- zinc blende SiGe, Au atom occupying a Si lattice site, an ordered alloy, charge 0, spin 1/2, about Cs symmetry, nucleus: Au with 4 Ge at 2.43 to 2.51 Å, part of the defect, 2.5 Å from the atom with the most spin: PBEsol on HSE06 geometries (remark: transition-metal guests' couplings missed their lab check; not the lowest state that a search found; the ground state is unsure; sensitive to the k-mesh; rough, as it's sensitive to the k-mesh; the orbital term is left out, and may be large) isotropic ¹⁹⁷Au hyperfine coupling a -10.7 MHz, axial ¹⁹⁷Au hyperfine coupling b (A∥ = a + 2b) -8.14 MHz